DFT results

Compound; Symmetry; System; Method; Result
CoMg; Pm3̄m; -; PBEsol; "DOS near EF (about ±0.2 eV) 1.555 states/eV per atom; Fermi velocity averaged over the Fermi surface 2.429 10⁵ m/s; spin polarization around the Fermi energy -83.61 %; largest on-site spin moment 0.774 μB"
AlB2-type hafnium diboride; P6/mmm; -3% uniaxial strain along [11-20]; WC; DOS near EF (about ±0.2 eV) 0.092 states/eV per atom
L21 Pd₂SnTi; -; -; SCAN; "DOS near EF (about ±0.2 eV) 0.572 states/eV per atom; Fermi velocity averaged over the Fermi surface 3.877 10⁵ m/s"
B₆NbSc₂; P6/mmm; -; r2SCAN+rVV10; DOS near EF (about ±0.2 eV) 0.170 states/eV per atom
C₃Ti₂V; Immm; -; HISS; "DOS near EF (about ±0.2 eV) 0.225 states/eV per atom; polycrystalline shear modulus in the Voigt-Reuss-Hill approximation 236.9 GPa; polycrystalline Young's modulus (Hill) 568.9 GPa; Poisson's ratio from the Hill-averaged bulk and shear moduli 0.201; isotropic aggregate VP 10.83 km/s; polycrystalline shear wave velocity 6.628 km/s"
W3Ta2C5; P-6m2; on the lattice of W3Mo2C5; HSE06; DOS near EF (about ±0.2 eV) 0.298 states/eV per atom
SnSTe; C2/m; +1.6% biaxial strain in the (100) plane; rVV10; "DOS near EF (about ±0.2 eV) 0.396 states/eV per atom; strain energy 3.293 meV/atom; average in-plane stress (tensile positive) 1.026 GPa"
B₄Ir₂Ta; Immm; on the lattice of TaCo2B4; LAK; DOS near EF (about ±0.2 eV) 0.145 states/eV per atom